DFT results

r²SCAN run on monoclinic La2MgNi2Al3 intermetallic [No. 8] finished: C46 = -3.3 GPa
r²SCAN run on trigonal Ba3 Ca1 O6 Sb2 [No. 164], 121Sb Mössbauer spectrum finished: isomer shift (IS) at the Sb site relative to InSb = 0.98 mm/s, Sb quadrupole coupling constant = 9.11 mm/s, electric field gradient (EFG) V_zz at antimony nuclei = -20.8 ×10²¹ V/m², η_Q(Sb) = 0.00
r²SCAN shifted to the HSE06 gap run on tetragonal Tl3BeF5 (thallium beryllium fluoride) [No. 140] finished: direct optical absorption onset E_onset at 1 μm⁻¹ = 4.82 eV, calculated absorption onset energy minus bandgap = 0.28 eV, direct optical absorption onset E_onset at 10 μm⁻¹ = 5.00 eV, optical absorption coefficient for vertical transitions at a wavelength of 589 nm = 0.00 per μm, ideal PCE at 0.5 μm absorber thickness (direct transitions only) = 0.0 %
r²SCAN+rVV10 run on monoclinic S1 Te1 V1 [No. 12] finished: enthalpy of formation = -0.80 eV atom⁻¹
r²SCAN run on tetragonal VSn intermetallic [No. 139] finished: volume = 19.6 Å^3/atom
r²SCAN+U shifted to the HSE06 gap run on TlAg2CeBr6 [R3] finished: index of refraction at 589 nm for light polarized perpendicular to the c-axis = 1.99, index of refraction along c at a wavelength of 589 nm = 1.98
r²SCAN run on RhIrZnGe [F-43m] finished: DOS at the Fermi level = 0.44 per eV per atom
r²SCAN run on hexagonal Mn3Ir intermetallic [No. 194] (remark: metallic, and in good metals electrons carry most of the heat) finished: B/G ratio = 2.45, longitudinal speed of sound = 4.47 km/s, v_t = 2.30 km/s, Debye sound velocity v_D = 2.58 km/s, Debye characteristic temperature = 317 K, minimum lattice thermal conductivity κ_min = 0.86 W/m·K
r²SCAN shifted to the HSE06 gap run on Ba5SrO6 [C2/m] finished: long-wavelength refractive index = 1.91, high-frequency relative permittivity = 3.64, refractive index n (λ = 589 nm) = 1.95, long-wavelength birefringence = 0.001, Δn(589 nm) = 0.001, V_d = 28
r²SCAN run on orthorhombic Y3Ru2Rh intermetallic [No. 65] finished: absorption cross section per unit volume of a small sphere in water from 400 to 700 nm = 20 μm²/μm³, absorption cross section per unit volume of a small sphere in water from 700 to 1350 nm = 7.9 μm²/μm³
r²SCAN run on rhombohedral B1 S1 Zr2 [No. 166] (remark: metallic, and in good metals electrons carry most of the heat) finished: B/G ratio = 1.41, longitudinal speed of sound = 7.03 km/s, v_t = 4.25 km/s, Debye sound velocity v_D = 4.70 km/s, Debye characteristic temperature = 549 K, minimum lattice thermal conductivity κ_min = 1.3 W/m·K
r²SCAN run on hexagonal Hf (hafnium) [No. 194] finished: Drude plasma energy ħΩ_p = 4.39 eV, r.m.s. Fermi speed = 3.81 ×10⁵ m/s, resistivity–mean free path product (ρλ) = 10.2 ×10⁻¹⁶ Ω m², smallest principal plasma frequency = 3.47 eV, largest principal plasma frequency = 4.78 eV, product of bulk resistivity and mean free path (ρ_0λ) along the optimal axis = 8.72 ×10⁻¹⁶ Ω m²